optB88-vdW//rev-vdW-DF2 run on CH2CHCHCH(a) → CHCHCHCH(a) + H(a) on the Al-terminated (001) face of θ-CuAl2 (remark: the same calculation in rev-vdW-DF2 missed its lab check) finished: intrinsic activation energy of the surface step, from the adsorbed reactant = 1.31 eV
RPBE//rev-vdW-DF2 run on the reaction CHCCC* → CHC* + C2* on Al-terminated Al3Ta(110) finished: intrinsic activation energy of the surface step, from the adsorbed reactant = 1.86 eV
rev-vdW-DF2 run on dissociation of adsorbed W(CH3)6 into W(CH2)(CH3)5* and H* on Si-terminated t-WSi2(112) (tetragonal) (remark: this method missed its lab check; only an estimate, as no saddle converged) finished: intrinsic activation energy of the surface step, from the adsorbed reactant = 0.63 eV, transition-state level on the energy profile, with the gas-phase reactant as zero = 0.04 eV
rev-vdW-DF2 run on the reaction CH3C(O)CHC(CH2)O* → CH3C(O)CHCCH2* + O* on Al/Sc-terminated Al3Sc(111) (remark: this method missed its lab check) finished: intrinsic activation energy of the surface step, from the adsorbed reactant = 0.46 eV